DFT results

When the LiTaO<sub>2</sub> (0001) surface (P6<sub>3</sub>/mmc, #194) is calculated with r2SCAN, the IP is 1.60 eV. When the rutile-type ZrO<sub>2</sub> (110) surface is calculated with r2SCAN, the IP is 7.46 eV. When the Li<sub>2</sub>MnF<sub>4</sub> (110) surface (P4<sub>1</sub>22, #91) is calculated with r2SCAN+U, the IP is 5.38 eV. When the CsSrAsSe<sub>4</sub> (100) surface (P2<sub>1</sub>2<sub>1</sub>2<sub>1</sub>, #19) is calculated with r2SCAN+rVV10, the IP is 4.90 eV. When the Li<sub>10</sub>Au<sub>3</sub>Zn<sub>4</sub>GaAl<sub>2</sub>As<sub>10</sub> (10-1) surface (C2, #5) is calculated with r2SCAN, the IP is 4.17 eV. When the Mg<sub>2</sub>AsI<sub>6</sub>Br (001) surface (P-1, #2) is calculated with r2SCAN, the IP is 6.62 eV. When the (201) surface of GdYH2O2 (P4/nmm) is calculated with r2SCAN, the IP is 5.50 eV. When the InAlO<sub>3</sub> (10-10) surface (P6<sub>3</sub>/mmc, #194) is calculated with r2SCAN+rVV10, the IP is 5.78 eV. When the ordered W<sub>0.5</sub>Mo<sub>0.5</sub>S<sub>2</sub> (0001) surface (P-3m1, #164) is calculated with r2SCAN+rVV10, the IP is 5.35 eV. When the K<sub>4</sub>ZnSeS<sub>2</sub> (100) surface (P2<sub>1</sub>, #4) is calculated with r2SCAN, the IP is 3.08 eV. When the NdN (100) surface (Fm-3m, #225) is calculated with r2SCAN (remark: 4f levels left out), the IP is 3.12 eV. We ran r2SCAN on the BeTa<sub>2</sub>O<sub>6</sub> (100) surface (P4<sub>2</sub>/mnm, #136) and found that its IP is 8.06 eV.